| Formula | Symmetry | Case | Method | Remark | Result |
|---|---|---|---|---|---|
| monticellite (calcium magnesium orthosilicate) | Pnma | - | r2SCAN meta-GGA | - | ε_∞ (r2SCAN) 2.75 |
| zinc-blende gallium(III) nitride | F-43m | - | the study of doping limits (r2SCAN, against HSE06's band edges) | - | n-type doping limit below the CBM -1.52 eV; p-type pinning energy relative to the VBM 0.10 eV |
| Al4CoFe3 | P4/mmm | - | r2SCAN meta-GGA | - | γ (most stable face and termination) 1.96 J/m2; Φ (lowest-energy face, lowest-energy termination) 4.55 eV |
| Ga2Sb2Sr (10-14) | R-3m | - | r2SCAN meta-GGA | - | ionisation energy 3.82 eV |
| K2HfO3 | P63/mcm | - | r2SCAN+rVV10 | - | net spin moment 0.00 μB per atom |
| CHf2N4 | P-3m1 | hafnium-site titanium | r2SCAN, against HSE06's band edges | - | acceptor level above the VBM 3.24 eV; peak emission energy E_em of the defect 2.55 eV; classical capture barrier height in the configuration coordinate diagram 2.35 eV |
| Ca2AuGa5 | Amm2 | (010) surface | r2SCAN meta-GGA | on (010), next to Ca and Ga | r2SCAN activation energy for H2 dissociation from the gas phase 0.233 eV; H2 dissociation barrier relative to the adsorbed molecule at the r2SCAN level 0.29 eV; transition-state (TS) energy for H2 splitting at the r2SCAN level 0.23 eV |
| ordered AlAs0.5P0.5 | P-4m2 | interstitial oxygen atom | the study of a defect (r2SCAN, against HSE06's band edges) | - | ΔE_f of the defect at midgap under optimal growth conditions for its formation 2.52 eV; interstitial formation energy at mid-gap (elemental reference) -2.16 eV |
| Bi2OSr4 | I4mm | bismuth-site lead | r2SCAN+rVV10, against HSE06's band edges | - | depth ΔE of the deepest defect level from the closer of E_c and E_v 0.47 eV; acceptor level above the VBM 0.47 eV; classical capture barrier height in the configuration coordinate diagram 0.57 eV; photon energy at the acceptor emission maximum 0.73 eV |
| Al4HfTi2 | I4/mmm | - | r2SCAN, from the Fermi surface | - | ⟨ω_p⟩ 3.24 eV |
| Ga2GeMn2 (010) | C2/m | - | r2SCAN meta-GGA | - | WF 4.48 eV |
| titanium(IV) carbonate | P21/c | - | r2SCAN meta-GGA | - | energy of the self-trapped hole level above the valence band maximum 2.13 eV; self-trapping energy of the hole polaron 0.83 eV |